Calculated properties

Crystal & Symmetry & System & Theory & Remark & Result \\
\hline
MnP-type WP & No. 62 & +1.5% isotropic strain within the (001) plane & SCAN & - & density of states N(E) averaged over approximately EF ± 0.2 eV 0.375 states/eV per atom \\
ZrLuF6 & No. 225 & - & SCAN & - & density of states N(E) averaged over approximately EF ± 0.2 eV 1.125 states/eV per atom \\
Al2Cu & No. 10 & - & GAM & - & density of states N(E) averaged over approximately EF ± 0.2 eV 0.280 states/eV per atom; unscreened plasma energy averaged over polarisation directions 7.550 eV; direction-averaged ρλ 9.534 10⁻¹⁶ Ω m² \\
Ga & No. 63 & - & PBEsol & - & density of states N(E) averaged over approximately EF ± 0.2 eV 0.348 states/eV per atom; Fermi velocity averaged over the Fermi surface 14.15 10⁵ m/s \\
InMg2N & No. 166 & - & optB86b-vdW & - & density of states N(E) averaged over approximately EF ± 0.2 eV 0.264 states/eV per atom; Fermi velocity averaged over the Fermi surface 5.780 10⁵ m/s \\
CuSrSi & No. 109 & - & HSE06 & - & density of states N(E) averaged over approximately EF ± 0.2 eV 0.390 states/eV per atom \\
hR24-WB3 & R-3m & - & optB88-vdW & - & density of states N(E) averaged over approximately EF ± 0.2 eV 0.105 states/eV per atom \\
Ru7Co & No. 225 & - & LDA & - & density of states N(E) averaged over approximately EF ± 0.2 eV 0.954 states/eV per atom \\
AlPdCaGe & No. 160 & - & SCAN+rVV10 & - & density of states N(E) averaged over approximately EF ± 0.2 eV 0.515 states/eV per atom; Fermi velocity averaged over the Fermi surface 5.144 10⁵ m/s \\
Sn2PbBeTe4 & No. 10 & - & r²SCAN-L & - & density of states N(E) averaged over approximately EF ± 0.2 eV 0.093 states/eV per atom \\
YCuGa5 & P4/mmm & - & HSE06 & - & density of states N(E) averaged over approximately EF ± 0.2 eV 0.309 states/eV per atom \\
AlCu2Mo & No. 10 & - & HSE06 & - & density of states N(E) averaged over approximately EF ± 0.2 eV 0.367 states/eV per atom; Fermi velocity averaged over the Fermi surface 4.628 10⁵ m/s \\
ordered La2In2Se0.5S0.5 & No. 12 & - & HISS+SOC & - & density of states N(E) averaged over approximately EF ± 0.2 eV 0.221 states/eV per atom \\
AlIn2P2As & No. 164 & - & HSE06 & - & density of states N(E) averaged over approximately EF ± 0.2 eV 0.319 states/eV per atom \\
Ru2MoTi3 & No. 65 & - & r²SCAN & - & density of states N(E) averaged over approximately EF ± 0.2 eV 0.744 states/eV per atom \\
NiVSi & No. 194 & - & HSE06 & - & density of states N(E) averaged over approximately EF ± 0.2 eV 0.455 states/eV per atom; isotropic shear modulus μ (Hill approximation) 78.02 GPa; VRH Young's modulus 209.9 GPa; VRH Poisson's ratio 0.345; vL (polycrystal) 7.117 km/s; isotropic aggregate VS 3.460 km/s \\
Al5CoY & No. 123 & - & r²SCAN & - & density of states N(E) averaged over approximately EF ± 0.2 eV 0.254 states/eV per atom \\
NbHf3N4 & No. 25 & - & r²SCAN & - & density of states N(E) averaged over approximately EF ± 0.2 eV 0.585 states/eV per atom \\
Ni2CaB2 & No. 15 & - & r²SCAN+rVV10 & - & density of states N(E) averaged over approximately EF ± 0.2 eV 0.232 states/eV per atom \\
ordered Sn0.5Ge3.5C & No. 119 & +2% biaxial strain parallel to (100), zero out-of-plane strain & GFN1-xTB (tight binding) & - & density of states N(E) averaged over approximately EF ± 0.2 eV 0.200 states/eV per atom; elastic strain energy 8.610 meV per atom; average of the two in-plane principal stresses (tension taken as positive) 3.435 GPa \\
AuTa4SiC2 & No. 187 & - & r²SCAN & - & density of states N(E) averaged over approximately EF ± 0.2 eV 0.381 states/eV per atom \\
Y4C2SbP & No. 187 & in the Sc4C2SbP lattice & PBEsol & - & density of states N(E) averaged over approximately EF ± 0.2 eV 0.304 states/eV per atom \\
Rh2MgSi & No. 123 & - & optPBE-vdW & - & density of states N(E) averaged over approximately EF ± 0.2 eV 0.407 states/eV per atom; Fermi velocity averaged over the Fermi surface 4.326 10⁵ m/s \\
ordered SnCdSe1.5Te0.5 & No. 6 & - & r²SCAN & - & density of states N(E) averaged over approximately EF ± 0.2 eV 0.088 states/eV per atom \\
MoNb4Ta & No. 65 & - & rVV10 & - & density of states N(E) averaged over approximately EF ± 0.2 eV 1.308 states/eV per atom \\
ordered Ta0.25Nb0.75 & No. 129 & - & r²SCAN+rVV10+SOC & - & density of states N(E) averaged over approximately EF ± 0.2 eV 1.384 states/eV per atom \\
Hf4N2AsSb & No. 187 & - & mBEEF & - & density of states N(E) averaged over approximately EF ± 0.2 eV 0.328 states/eV per atom \\
W2RuNi & Pmm2 & -1% uniaxial strain along [001] & revTPSS & doubtful: the average over energy may be far from the value at the Fermi level itself, and can even change the other way & density of states N(E) averaged over approximately EF ± 0.2 eV 0.894 states/eV per atom \\
Ga2Sc6C & No. 225 & in the Sc6Ga2O lattice & BLYP & doubtful: the average over energy may be far from the value at the Fermi level itself, and can even change the other way & density of states N(E) averaged over approximately EF ± 0.2 eV 0.770 states/eV per atom \\
TeO2 & No. 41 & - & r²SCAN+rVV10 & - & density of states N(E) averaged over approximately EF ± 0.2 eV 0.026 states/eV per atom \\
Hg2MgSSe2 & No. 71 & - & optB88-vdW & - & density of states N(E) averaged over approximately EF ± 0.2 eV 0.317 states/eV per atom \\
MoTiSi3C5 & P3m1 & - & PBEsol & - & density of states N(E) averaged over approximately EF ± 0.2 eV 0.330 states/eV per atom \\